DFT results

crystal  symmetry  system  method  remark  result
La-Pd-Zn compound La₂Pd₃Zn₆  P31m, no. 157  Znᵢ[0], 33-atom cell  rev-vdW-DF2  -  density of states within about 0.4 eV of the Fermi energy 0.472 states/eV per atom
cesium silver lead chloride (Cs₂AgPbCl₆)  I4/m, no. 87  Te_Cl (site 1 of 2), 1 in 18  r2SCAN meta-GGA  -  density of states within about 0.4 eV of the Fermi energy 0.299 states/eV per atom
manganese nitride (Mn₆N)  C2/m, no. 12  Cᵢ[0], 28-atom cell  DFT-LDA  -  density of states within about 0.4 eV of the Fermi energy 1.178 states/eV per atom
rubidium silver bromide (RbAgBr₃)  I4/m, no. 87  -  GGA-PBEsol  -  density of states within about 0.4 eV of the Fermi energy 0.244 states/eV per atom
Ta-V-Rh-Ni compound Ta₃V₃RhNi  R3, no. 146  -  LAK  -  density of states within about 0.4 eV of the Fermi energy 0.903 states/eV per atom
ordered Na₀.₅Li₀.₅FeP  P4mm, no. 99  Se_P (site 2 of 2), 1 in 8  HSE06 hybrid DFT  doubtful: the cells may be in different spin or electronic states, so their differences needn't come from the stated change  density of states within about 0.4 eV of the Fermi energy 0.171 states/eV per atom
Co-Ni-Cu-Al compound Co₂NiCuAl₄  P4mm, no. 99  Mn_Ni, 1 in 4  r2SCAN meta-GGA  doubtful  density of states within about 0.4 eV of the Fermi energy 0.311 states/eV per atom; spin polarization around the Fermi energy 12.39 %; net spin magnetisation per cell 2.259 μB; largest on-site spin moment 0.813 μB
La-Au-Al compound La₂Au₇Al₃  P2/m, no. 10  Si_Al (next to 2 Al and 6 Au), 1 in 6  OFR2  -  density of states within about 0.4 eV of the Fermi energy 0.435 states/eV per atom
ordered Mn₅Ge₁.₅Si₁.₅  P-62m, no. 189  V_Mn[0] (next to 3 Ge, 10 Mn and 2 Si), 32-atom cell  GGA-PBEsol  -  density of states within about 0.4 eV of the Fermi energy 0.916 states/eV per atom; spin polarization around the Fermi energy 3.29 %; net spin magnetisation per cell 38.78 μB; largest on-site spin moment 2.760 μB
Mg-Sc compound Mg₅Sc₃  I4/mmm, no. 139  -  OFR2  -  density of states within about 0.4 eV of the Fermi energy 0.842 states/eV per atom
Ti₄GeC₂P  P-6m2, no. 187  Cᵢ[0], 32-atom cell  r2SCAN meta-GGA  -  density of states within about 0.4 eV of the Fermi energy 0.350 states/eV per atom
A15 Nb₃Te  -  -  r2SCAN meta-GGA  -  density of states within about 0.4 eV of the Fermi energy 0.480 states/eV per atom
VCo3  Pm-3m  Hf substituting for V, 25% Hf  HSE06 hybrid DFT  -  density of states within about 0.4 eV of the Fermi energy 0.289 states/eV per atom
zirconium vanadium carbide (Zr₃V₂C₅)  R-3m, no. 166  v_Zr[0] (site 1 of 2), 40-atom cell  mBEEF  -  density of states within about 0.4 eV of the Fermi energy 0.361 states/eV per atom
manganese iron gallium nitride (Mn₆FeGaN₂)  Fm-3m, no. 225  O_N, 1 in 8  r2SCAN meta-GGA  -  density of states within about 0.4 eV of the Fermi energy 0.503 states/eV per atom; spin polarization around the Fermi energy -38.86 %; net spin magnetisation per cell 90.53 μB; largest on-site spin moment 3.177 μB
Ca-La-Zn compound CaLa₂Zn₃  P4/mmm, no. 123  -  HSE03  -  density of states within about 0.4 eV of the Fermi energy 0.699 states/eV per atom
Zr-Ni-Zn compound ZrNi₈Zn₃  P3m1, no. 156  V_Zn[0] (next to 12 Ni and 4 Zn), 36-atom cell  TASK  -  density of states within about 0.4 eV of the Fermi energy 0.989 states/eV per atom
Mn-Ag-Zn compound MnAgZn  P4/nmm, no. 129  Cᵢ[0], 24-atom cell  HISS  -  density of states within about 0.4 eV of the Fermi energy 0.283 states/eV per atom; spin polarization around the Fermi energy -23.13 %; net spin magnetisation per cell 29.68 μB; largest on-site spin moment 3.998 μB
Pd-Au-Cu-Sn compound Pd₆AuCu₂Sn₃  Pmmm, no. 47  V_Cu[0], 24-atom cell  HSE06 hybrid DFT  -  density of states within about 0.4 eV of the Fermi energy 0.303 states/eV per atom
L12 PtNi₃  -  Rh_Pt, 1 in 8  r2SCAN meta-GGA  -  density of states within about 0.4 eV of the Fermi energy 1.100 states/eV per atom; spin polarization around the Fermi energy -67.69 %; largest on-site spin moment 0.908 μB
niobium tin platinum selenide (NbSn₂PtSe₈)  P2/m, no. 10  -  rev-vdW-DF2  -  density of states within about 0.4 eV of the Fermi energy 0.403 states/eV per atom
silver nickel telluride (AgNi₅Te₈)  I-4m2, no. 119  V_Te[0] (next to 1 Ag and 3 Ni), 28-atom cell  r2SCAN+SOC  -  density of states within about 0.4 eV of the Fermi energy 0.575 states/eV per atom
Zr-Cu compound Zr₅Cu₃  P4/mmm, no. 123  V_Zr[0] (site 3 of 3), 32-atom cell  GGA-PBEsol  -  density of states within about 0.4 eV of the Fermi energy 0.973 states/eV per atom
Mg-Rh-In compound Mg₁₂RhIn₃  P4/mmm, no. 123  V_Mg[0] (site 4 of 5), 32-atom cell  r2SCAN+D3(BJ)  -  density of states within about 0.4 eV of the Fermi energy 0.413 states/eV per atom
hafnium zirconium tantalum selenide (HfZrTaSe₆)  -  Ta_Hf[0] in a sheet, 36-atom cell  BLYP  -  density of states within about 0.4 eV of the Fermi energy 0.377 states/eV per atom
magnesium zirconium nitride (MgZr₆N)  P-1, no. 2  V_Zr[0] (14-fold site), 24-atom cell  HSE06 hybrid DFT  -  density of states within about 0.4 eV of the Fermi energy 0.697 states/eV per atom
Zn2InMg  P-1  -  GGA-PBEsol  doubtful: it relaxed to a cell whose proportions differ from the given one's by over 8%  density of states within about 0.4 eV of the Fermi energy 0.330 states/eV per atom
MnFe5PtPd  Amm2  -  OFR2  -  density of states within about 0.4 eV of the Fermi energy 0.747 states/eV per atom; spin polarization around the Fermi energy -51.05 %; largest on-site spin moment 3.630 μB
Ca6RhPt  P-31c  -  HSE06 hybrid DFT  -  density of states within about 0.4 eV of the Fermi energy 0.461 states/eV per atom
ZrMo₃C₂N₂  C2/m, no. 12  Mo_N[0], 32-atom cell  GGA-PBEsol  -  density of states within about 0.4 eV of the Fermi energy 0.350 states/eV per atom
palladium fluoride (PdF₃)  R-3c, no. 167  V_F[0], 32-atom cell  GGA-PBEsol  -  density of states within about 0.4 eV of the Fermi energy 0.551 states/eV per atom
Ir-Ag-Zn compound Ir₂AgZn₉  P4/mmm, no. 123  Al_Zn (site 1 of 4), 1 in 36  r2SCAN+rVV10  -  density of states within about 0.4 eV of the Fermi energy 0.275 states/eV per atom